Compound, Case, Method, Remark, "ETS − EIS, with the adsorbed reactant as initial state [eV]"
reaction Ru(CH3C(O)CHC(CH2)O)(acac)(CO)2* → Ru(acac)(CO)2* + CH3C(O)CHC(CH2)O* on Ru(10-11), acac: acetylacetonate, r2SCAN+rVV10//rev-vdW-DF2, "the same calculation in rev-vdW-DF2 missed its lab check; close to its periodic image, so may depend on the cell's size", 0.49
reaction SiCl2OC(CH3)(CHC(CH3)(O))* → acac* + SiCl2* on Ni/Si-terminated NiSi(010) (axes b < a < c), acac: acetylacetonate, rev-vdW-DF2, "this method missed its lab check; the barrier may be too low, as DFT didn't follow the whole path", 0.29